Computed values

- TiSi (Pnma), I trapped at a vacancy of Si, I next to 7 Ti and 3 Si: r²SCAN (remark: not checked against measurements; the lowest interstitial has a host atom off its site, which may take a high barrier to reach; in the undisturbed crystal it would dissolve less, bind to vacancies much more strongly and perhaps move faster; the small cell strains the interstitial, raising its energy) Eb of interstitial I to the vacancy (no ZPE, Eb > 0 for attraction) 6.68 eV, interstitial I–vacancy binding energy including zero-point energy (positive = attractive) 6.68 eV